PBEsol (partly with r²SCAN force constants) + T-matrix and Boltzmann transport run on 4H-silicon carbide, silicon vacancies, 4H polytype, quasi-cubic (k) Si site, charge +2, no free-carrier scattering, 1e20 defects/cm³, 300 K, relaxation-time approximation (remark: the same calculation in r2SCAN missed its lab check on dopants that give free carriers; the defect's scattering is probably a little low; the change in the bonds probably reaches beyond the atoms calculated; rough, as its electronic state depends on the k-points; a lower structure may have been missed; this charge state may not be the stable one; sensitive to a small gap between the defect's levels) finished: phonon frequency at 50% cumulative lattice thermal conductivity = 2.3 THz, phonon MFP at 50% thermal conductivity accumulation = 1300 nm
r²SCAN + T-matrix and Boltzmann transport run on c-indium sesquioxide, Cr-for-In substitution (Cr_In), C2-symmetric In site, charge +1, 2 unpaired electrons, no free-carrier scattering, 1e20 defects/cm³, 300 K, relaxation-time approximation (remark: this method missed its lab check on dopants that give free carriers; the defect's scattering is probably a little low; leaves out scattering by the defect's spin or reorientation) finished: phonon frequency at 50% cumulative lattice thermal conductivity = 1.5 THz, phonon MFP at 50% thermal conductivity accumulation = 130 nm
PBEsol (partly with r²SCAN force constants) + T-matrix and Boltzmann transport run on wurtzite AlN (space group P63mc), interstitial Fe, neutral, 2 unpaired electrons, 1e20 defects/cm³, 300 K, relaxation-time approximation (remark: the same calculation in r2SCAN missed its lab check; leaves out scattering by the defect's spin or reorientation) finished: phonon frequency at 50% cumulative lattice thermal conductivity = 3.8 THz, phonon MFP at 50% thermal conductivity accumulation = 120 nm
HSE06 (partly with r²SCAN force constants) + T-matrix and Boltzmann transport run on cubic boron arsenide (space group F-43m), P-for-B substitution (P_B), charge +2, no free-carrier scattering, 1e20 defects/cm³, 300 K, relaxation-time approximation (remark: the same calculation in r2SCAN missed its lab check on dopants that give free carriers; from a small supercell, whose images affect the defect strongly) finished: phonon frequency at 50% cumulative lattice thermal conductivity = 4.8 THz, phonon MFP at 50% thermal conductivity accumulation = 350 nm
PBEsol (partly with r²SCAN force constants) + T-matrix and Boltzmann transport run on zinc blende gallium(III) arsenide (space group F-43m), Bi-for-Ga substitution (Bi_Ga), neutral, 1e20 defects/cm³, 300 K, relaxation-time approximation (remark: the same calculation in r2SCAN missed its lab check; from a small supercell, whose images affect the defect strongly) finished: phonon frequency at 50% cumulative lattice thermal conductivity = 2.0 THz, phonon MFP at 50% thermal conductivity accumulation = 72 nm
HSE06 (partly with r²SCAN force constants) + T-matrix and Boltzmann transport run on zinc-blende GaP (space group F-43m), vacancy on P's site, charge +1, no free-carrier scattering, 1e20 defects/cm³, 300 K, relaxation-time approximation (remark: the same calculation in r2SCAN missed its lab check on dopants that give free carriers; the defect's scattering is probably a little low; a lower structure may have been missed; this charge state may not be the stable one; rough, as an atom is too loosely held to be harmonic) finished: phonon frequency at 50% cumulative lattice thermal conductivity = 1.8 THz, phonon MFP at 50% thermal conductivity accumulation = 67 nm
r²SCAN + T-matrix and Boltzmann transport run on zinc blende boron phosphide, Cl-for-P substitution (Cl_P), charge +2, no free-carrier scattering, 1e20 defects/cm³, 300 K, relaxation-time approximation (remark: this method missed its lab check on dopants that give free carriers) finished: phonon frequency at 50% cumulative lattice thermal conductivity = 3.4 THz, phonon MFP at 50% thermal conductivity accumulation = 210 nm
r²SCAN + T-matrix and Boltzmann transport run on β-silicon nitride (space group P63/m), Sc-for-Si substitution (Sc_Si), charge -1, no free-carrier scattering, 1e20 defects/cm³, 300 K, relaxation-time approximation (remark: this method missed its lab check on dopants that give free carriers; the defect's scattering is probably a little low; this method makes the pure crystal's conductivity far too high) finished: phonon frequency at 50% cumulative lattice thermal conductivity = 2.7 THz, phonon MFP at 50% thermal conductivity accumulation = 390 nm